## adsorbate-free Mo(110), Cl atom (in BCl2; bonded to B, and to 2 Mo of the surface) of the adsorbed product of the step BCl3 → BCl2* + Cl*, at a coverage of 0.89/nm²
PBEsol ΔSCF on r²SCAN+rVV10 geometries results
remark: not checked against measurements; the product may have lower forms
core-level Cl 2p3/2 binding-energy shift (relative to Cl bonded to B in gaseous BCl3, after adding the adsorbate-free surface's work function): -2.18 eV

## InGaZnO4 (IGZO) (space group P2/m), pair made of an aluminum substitutional on zinc and fluorine at an interstitial site (Al_Zn–F_i), ordered rows of gallium and zinc, defect charge 0
r2SCAN results
remark: such values missed their lab check
initial-state O 1s binding-energy shift from the perfect crystal (one atom 1.8 Å from the defect's centre): -1.41 eV
initial-state O 1s binding-energy shift from the perfect crystal (one atom 1.9 Å from the defect's centre): -0.50 eV
initial-state O 1s binding-energy shift from the perfect crystal (one atom 2.1 Å from the defect's centre): 0.05 eV
initial-state O 1s binding-energy shift from the perfect crystal (one atom 2.4 Å from the defect's centre): 0.04 eV
initial-state O 1s binding-energy shift from the perfect crystal (one atom 2.8 Å from the defect's centre): -0.13 eV
initial-state O 1s binding-energy shift from the perfect crystal (one atom 3.2 Å from the defect's centre, the 3rd highest in value of 3 sorts there): -0.36 eV

## substitutional Ni on the W site in freestanding 2H-WS2 monolayer
rev-vdW-DF2 results
most stable charge with Fermi level in mid gap: 0.00 e

## rock-salt tantalum carbide, carbon vacancy defect (VC)
RPBE results
remark: not checked against measurements
isotropic principal value of the elastic dipole (positive if it expands the crystal): -2.6 eV

## H-covered Si(001)-2×1, strained by +1.5% in its plane, neutral C atom on Si's site, 2.44 nm² cell
r²SCAN+rVV10 results
remark: this method missed its lab check
segregation energy from the ninth atomic layer to the sixth atomic layer (negative if favourable): -0.03 eV

## Hf0.5Zr0.5O2:Sc (Pca2₁, 6.25% cation-site substitution, 1.56% of O sites vacant for charge balance), biaxially strained (-3%) (111) film, single Hf15Zr15Sc2O63 SQS, coherent polarization reversal by exchange of the polar and nonpolar spacer layers
PBEsol results
remark: not checked against measurements
switching barrier: 40.2 meV per formula unit
energy of the reversed state relative to the start, with the dopants left in place: 20.8 meV per formula unit
spontaneous polarization (half the charge switched along c): 56.3 μC/cm²

## amorphous In-Ga-O with In:Ga = 1:1, In atom (neighbours O at 2.11, 2.12, 2.16, 2.18, 2.27 and 2.54 Å; nearest metal In at 3.21 Å; 4.76 Å from the defect) at an O vacancy (charge +1; the missing O was bonded to 1 In and 2 Ga; nearest metals Ga at 1.9 Å, Ga at 2.0 Å, In at 2.5 Å, In at 2.9 Å and Ga at 3.2 Å)
r2SCAN results
remark: not checked against measurements; a learned potential made the glass; it may ionize in a larger cell; this method's Ga and In couplings were 30 to 70% too small in two measured radicals; the isotropic part lacks core polarization; this form is never the stable one in HSE06
isotropic ¹¹⁵In hyperfine coupling: 168 MHz
principal ¹¹⁵In hyperfine value (smallest in size): 163 MHz
principal ¹¹⁵In hyperfine value (middle in size): 164 MHz
principal ¹¹⁵In hyperfine value (largest in size): 177 MHz

## a-InGaZnO (In:Ga:Zn = 2:1:3), O atom (bonded to 2 In and 1 Zn; 2.36 Å from the defect) at interstitial H (charge +1; as a hydroxyl; nearest metals In at 2.3 Å, Zn at 2.5 Å, In at 2.6 Å, Zn at 3.0 Å and In at 3.1 Å)
HSE06 on r²SCAN geometries results
remark: such values missed their lab check; a learned potential made the glass
quadrupole coupling C_Q of ¹⁷O: 4.87 MHz

## reaction Co(iPr-amd)2(g) + 2/3 Si3H8(g) → CoSi2(s) + 2 CH3CCH(g) + 4 CH3CN(g) + C2H4(g) + 23/3 H2(g), iPr-amd: N,N'-diisopropylacetamidinate
ωB97M(2) with measured sublimation enthalpies and rev-vdW-DF2's formation energy of the solid results
remark: the same calculation in ωB97M-V missed its lab check
reaction enthalpy at 298 K: 7.18 eV

## InP (F-43m) with Te on 1.56% of the P sites (3.1×10²⁰ cm⁻³), periodic array of neutral dopants, at the undoped r2SCAN+rVV10 lattice, no spin-orbit coupling
TASK on r²SCAN geometries results
remark: the same calculation in HSE06 missed its lab check; the sampled k-points may miss some valleys
rise of the absorption edge (undoped host with as many electrons in jellium): 0.703 eV
optical effective mass (undoped host with as many electrons in jellium): 0.266 m_e
unscreened plasma energy (undoped host with as many electrons in jellium): 1.26 eV

## wurtzite zinc oxide, rhodium substitutional on zinc (RhZn)
r2SCAN results
remark: this charge state isn't settled
Bader charge of the Rh atom (defect charge +1): 1.24 e

## NiAl (nickel monoaluminide) (space group Pm-3m), hydrogen at an interstitial site (H_i), H absorbed from H2 gas into its preferred site, coordinated to 2 Ni
r2SCAN results
remark: not checked against measurements
solution energy (without zero-point energy): 0.75 eV
solution energy (with zero-point energy): 0.81 eV

## one Cr atom on free-standing monolayer 1T-HfSe2 with one Se vacancy in the upper face, where it lands from below
r²SCAN+rVV10 results
remark: this method missed its lab check
height above the sheet's mid-plane: -2.20 Å

## surface-hydroxylated m-HfO2(-111) (2.3 OH_t and 2.3 OH_br per nm²), C atom (bonded to 3 H and C) of intact adsorbed EtOH, at a coverage of 0.76/nm²
r²SCAN ΔSCF on r²SCAN+rVV10 geometries results
remark: its lab check passed, but had no case like this
core-level C 1s binding energy (from the vacuum level of the adsorbate-free surface, calibrated to one measured line): 290.37 eV

## BN (boron nitride) (space group F-43m), carbon substitutional on boron (CB), charge 0, 1 unpaired e⁻, defect conc. 1E20/cm³
r²SCAN + T-matrix and Boltzmann transport results
remark: this method missed its lab check; leaves out scattering by the defect's spin or reorientation
lattice thermal conductivity at 300 K (with only the defect's mass change): 811 W/(m K)
lattice thermal conductivity at 300 K (with only the defect's force-constant change): 589 W/(m K)

## Li atom dissolved interstitially in amorphous Nb2O5, EF halfway between the valence and conduction band edges
PBEsol on r²SCAN geometries results
remark: not checked against measurements; a learned potential made the glass
most stable charge state: 1 e

## reaction Ru(C2H5)Cp(CO)* → Ru(C2H5)(CO)* + (Cp)* on Ru(10-11)
RPBE//rev-vdW-DF2 results
remark: this method puts whole depositions too far uphill; a bond is so stretched that an adsorbate may be little more than its pieces
reaction energy (each species adsorbed separately): -0.26 eV

## Co (cobalt) (space group Fm-3m), neutral monovacancy (VCo), ferromagnetic phase
r²SCAN on rescaled RPBE geometries results
remark: not checked against measurements; this functional tends to overestimate metals' moments
defect formation energy: 1.73 eV
experiment: Co (fcc, Fm-3m): vacancy formation energy = 1.25 eV (polycrystal, 833 to 1333 K, inferred from quenched-in internal friction, attribution to single vacancies uncertain, quenching)

## methylated amorphous SiO2 (a model of SiOCH), with 2.8 Si-CH3 and 1.4 OH per nm², reaction O-H* + SiH(NMe2)3 → O-Si(NMe2)3* + H2 (SiH(NMe2)3 = tris(dimethylamino)silane), 1.45 nm² cell, gas at 10 Pa
transition-state theory on HSE06-D3(BJ)//r²SCAN+rVV10 results
remark: r2SCAN+rVV10 missed its lab check on sticking probabilities; one patch of a glass that a learned potential made; the slab may have a lower form; with estimated vibrations
log10 of the rate constant of the reaction from the adsorbed state in s⁻¹ (250 °C): -6.2

## rutile tin dioxide, pair made of a niobium substitutional on tin and a zinc substitutional on tin (NbSn–ZnSn), charge state -1
r2SCAN results
Bader charge of Sn (one atom 4.7 Å from the defect's centre): 2.58 e
Bader charge of Sn (one atom 4.9 Å from the defect's centre): 2.58 e

## the (012) twin boundary in MnP-type NiSi
PBEsol results
remark: not checked against measurements; the cut leaves faces that lie above the crystal's plain ones
work of separation: 3.27 J/m²

## wurtzite AlN with Sc on 20.8% of the cation sites, stress-free, one quasi-random Al38Sc10N48 cell, uniform polarization reversal through the layered hexagonal structure
r2SCAN results
remark: not checked against measurements
switching barrier: 149.1 meV per formula unit
energy of the reversed state relative to the start, with the dopants left in place: 2.2 meV per formula unit

## isolated neutral P–Mo atom pair, lowest-energy electronic solution found
scalar-relativistic r²SCAN results
highest occupied orbital energy (1.1 Å apart): -3.49 eV
highest occupied orbital energy (1.2 Å apart): -3.23 eV
highest occupied orbital energy (1.3 Å apart): -3.70 eV
highest occupied orbital energy (1.4 Å apart): -4.00 eV
highest occupied orbital energy (1.5 Å apart): -4.31 eV
highest occupied orbital energy (1.6 Å apart): -4.55 eV

## Bi2Ir (space group P2_1/c), r²SCAN geometry, b < a < c setting
PBEsol + Boltzmann transport with a constant mean free path results
remark: not checked against measurements; without dispersion, so weakly bound layers or chains may lie too far apart
transverse orbital magnetoresistance Δρ/ρ (averaged over three axes, with field times mean free path at 100 T nm): 3.6 %
transverse orbital magnetoresistance Δρ/ρ (averaged over three axes, with field times mean free path at 1000 T nm): 140 %
longitudinal orbital magnetoresistance Δρ/ρ (averaged over three axes, with field times mean free path at 100 T nm): 1.6 %
longitudinal orbital magnetoresistance Δρ/ρ (averaged over three axes, with field times mean free path at 1000 T nm): 25 %